Computed values

At the r²SCAN+rVV10 level, cubic strontium titanate (100) grown on tetragonal BST50 (110) [perovskite (100)] shows an interface separation energy of 2.92 J m-2, a smallest cross-interface atomic separation of 1.93 Å and an interface dipole (ID) of -2.72 eV.

According to r²SCAN+rVV10 with HSE06 band edges, Pnma P2O5(100) on Pm-3m BaSnO3(110) has a valence band offset ΔEv (positive if lower in BaSnO3) of -1.87 eV and a conduction band offset ΔEc (positive if lower in BaSnO3) of 3.16 eV.

At the DFT (r2SCAN) level, gamma-TiAl [P4/mmm] (remark: the magnetic order is undecided) shows a highest magnetic moment on any atom of 0.36 Bohr magnetons, a saturation magnetization of 0.00 T, an absolute spin polarisation at the Fermi level of 0.00 % and a magnetic energy difference ΔE = E_other − EFM (lowest-energy other order) of -1 meV per magnetic atom.

According to r²SCAN+rVV10 with HSE06 band edges, monolayer In2Se3-oct stacked on monolayer tin monosulfide (remark: unreliable, as it has next to no gap; this method failed a lab check: barrier for holes) has a valence band offset ΔEv (positive if lower in In2Se3-oct) of 1.07 eV.

According to r²SCAN+rVV10 with HSE06 band edges, β-BeO2H2 (101) on rhombohedral alumina (0001) has a valence band offset ΔEv (positive if lower in Al2O3) of -1.42 eV and a conduction band offset ΔEc (positive if lower in Al2O3) of -2.01 eV.

According to r²SCAN+rVV10, hexagonal molybdenum phosphide (0001) grown on tetragonal tristrontium silicate (110) has a smallest cross-interface atomic separation of 1.57 Å and an interface dipole (ID) of 4.04 eV.

According to r²SCAN+rVV10, Fm-3m Co2FeGa(100) on P-6m2 WC(10-10) has an interface separation energy of 6.01 J m-2, a smallest cross-interface atomic separation of 1.99 Å and a work function difference (Co2FeGa minus WC) of -1.25 eV.

At the r²SCAN+rVV10 with HSE06 band edges level, Fm-3m Ni(110) on P-62m NaO(10-10) (remark: this method failed a lab check: a barrier's change between two metals on one substrate) shows a barrier height ΦBn of 1.12 eV and a barrier height ΦBp of 2.85 eV.

According to r²SCAN+rVV10 with HSE06 band edges, P-3m1 BaMg2Bi2(0001) on F-43m InP(111)A, fit 2 has a valence band offset ΔEv (positive if lower in InP) of 0.862 eV and a conduction band offset ΔEc (positive if lower in InP) of 0.0499 eV.

At the r²SCAN+rVV10 with HSE06 band edges level, cubic copper(I) iodide (110) on cubic cadmium sulfide (110) shows a valence band offset ΔEv (positive if lower in CdS) of 1.17 eV and a conduction band offset ΔEc (positive if lower in CdS) of 1.61 eV.

At the r²SCAN+rVV10 with HSE06 band edges level, single-layer bismuth telluride supported on scandium (0001) (remark: the sheet didn't stay whole; this method failed a lab check: a barrier's change between two contacts, against spectra) shows a barrier height ΦBp of 1.26 eV.

At the r²SCAN+rVV10 level, cubic titanium nitride (100) grown on tetragonal BaAl2Te4 (100) (remark: this method failed a lab check: work of separation) shows an interface separation energy of 0.331 J m-2.